Calculated properties

Task: estimate the rev-vdW-DF2 result for the band of the rock of CH3 bonded to N (mixed with the antisymmetric deformation of CH3 bonded to N; the highest in wavenumber of 3 such; 2 modes per cell) at the reacting site after the step N-H* + SiMe2(NMe2)2 → N-SiMe(NMe2)2* + CH4 on β-Si3N4(0001) with 6.0 NH2 and 6.0 NH per nm² (1.5 nm² cell) (remark: not checked against measurements; the product may have lower forms).
Answer: out-of-plane IR intensity per cell 19 km/mol

Task: estimate the RPBE//rev-vdW-DF2 result for the reaction Ru(dmbd)(CO)3* → Ru(CH3C(CH2)C(CH2)CH2)(CO)3* + H* on Ru/Si-terminated CsCl-type RuSi(110) (dmbd: 2,3-dimethylbutadiene) (remark: this method puts whole depositions too far uphill).
Answer: ΔrE for separately adsorbed species 0.27 eV

Task: estimate the r²SCAN result for V_O in a-In-Ga-Zn-O (In:Ga:Zn = 4:2:3) (structure 6, 168 atoms per cell) (remark: a learned potential made the glass; not checked against measurements).
Answer: average relative energy across all O sites, each only locally relaxed, with the most stable configuration found as zero, charge +2 1.57 eV and energy standard deviation over every O site, q = +2, local relaxation only 0.68 eV

Task: estimate the HSE06 on r2SCAN+rVV10 geometries result for the (101) head-to-tail 90° domain wall in ferroelectric orthorhombic ZrO2 (Pca21) (a twin that exchanges a and c, by the operation (c,b,a)) (remark: not checked against measurements).
Answer: calculated bandgap energy (of a single domain, on the supercell's k-mesh) 5.52 eV, calculated bandgap energy (with the walls, on the supercell's k-mesh) 5.40 eV, valence-band edge shift with respect to the single domain 0.03 eV, conduction band edge relative to a single domain's -0.10 eV and size of the potential step across the wall 0.18 eV